lithium magnesium chloride (Li2MgCl4) in No. 227 was studied in PBE, where its ΔHf equals -1.85 eV/atom.

Within r2SCAN+U, Ce3BiO4Cl4 in Pmm2 is found to have a ΔHf of -3.00 eV/atom.

barium copper scandium oxide (Ba4Cu3ScO8) in No. 139 was studied in r2SCANh, where its ΔHf equals -2.33 eV/atom.

Within r2SCAN, intermetallic Hf6Ta4Co7 in No. 139 is found to have a ΔHf of -0.30 eV/atom.